First-principles data

## MoSe2, atomically thin sheet
GGA-PBE results
calculated lowest direct band-gap energy E_dir: 1.452 eV

## Al3As2P [P3m1]
revTPSS results
calculated lowest direct band-gap energy E_dir: 2.218 eV

## MgTe6Zn5 [R3]
GGA-PBE results
calculated lowest direct band-gap energy E_dir: 1.372 eV

## wurtzite AlAs
HSE06 hybrid DFT results
calculated lowest direct band-gap energy E_dir: 2.565 eV
experiment: AlAs (zinc blende, F-43m): smallest direct gap 3.03 eV (300 K)

## ordered ZrGe0.5Si0.5O4 [I-4]
GGA-PBEsol results
calculated lowest direct band-gap energy E_dir: 4.248 eV

## 3R-InSe, under uniaxial strain of -1.6% in the [11-20] direction
HSE06+D3(BJ)-ATM results
remark: doubtful: the step to a band edge, which was taken from another method's bands, may not hold here
calculated lowest direct band-gap energy E_dir: 0.963 eV
experiment: unstrained InSe (rhombohedral, R3m): smallest direct gap 1.35 eV

## CdGeO3 [R-3c], +2% biaxial strain in the (0001) plane, other dimensions held
HSE06@PBE results
calculated lowest direct band-gap energy E_dir: 2.235 eV

## ordered In0.5Ga0.5AlO3 [Cm], biaxially strained by -3% in the (010) plane
HSE06 hybrid DFT results
calculated lowest direct band-gap energy E_dir: 5.050 eV

## MgSnO2 [P21/m]
PBEsol+D3 results
calculated lowest direct band-gap energy E_dir: 2.317 eV

## Sb2Te3, atomically thin sheet, isotropic in-plane strain of -3%
HSE06 hybrid DFT results
calculated lowest direct band-gap energy E_dir: 1.151 eV

## GaO4SrY [I4mm]
HSE06@PBE results
calculated lowest direct band-gap energy E_dir: 5.666 eV

## BiLi6P [P-6m2], biaxially strained by -1.5% in the (0001) plane
GGA-PBE results
remark: doubtful: the gap is so narrow that the bands may be crossed or inverted
calculated lowest direct band-gap energy E_dir: 1.111 eV